DFT results

(110)-oriented CdSn3Se4 surface (P4/mmm, no. 123), 14.7 Å film / r2SCAN+SOC / D(E) averaged from about 0.2 eV below to about 0.2 eV above E_F 0.048 states/eV per atom
chalcopyrite ZnGeP2 (I-42d) / DSH / computed max. energy gap near E_F 1.889 eV / computed electronic gap between occupied and empty levels 1.889 eV; vs experimental value: band gap 2.2 eV
(10-10)-oriented ScTiIr surface (P-62m, no. 189), 15.0 Å film / DFT-PBEsol / E_surf 2.2 J m-2
Mg2Pd3Sn3 (P63/mcm, no. 193) / DFT-HSE06 / D(E) averaged from about 0.4 eV below to about 0.4 eV above E_F 0.295 states/eV per atom
Ta6WMo5 (Immm, no. 71) / EAM (force field) / modulus of rigidity (Hill average) 89.64 GPa / VRH Young's modulus 236.9 GPa / VRH Poisson's ratio 0.322 / longitudinal sound velocity v_l (polycrystalline) 4.853 km/s / isotropic aggregate V_S 2.489 km/s / elastic Debye temperature θ_D 324.6 K
ScNbP (Pnma) / DFT-HSE06 / computed E_g 0.0 eV
(11-20)-oriented Mg3Ga surface (P-6m2, no. 187), 6.4 Å film / MACE-MPA-0 (machine-learned potential) / E_surf 0.7 J m-2
BaAl2S4 (P4/nbm), (100) surface, 7.7 Å film / HISS+SOC / E_vac − E_VBM 7.4 eV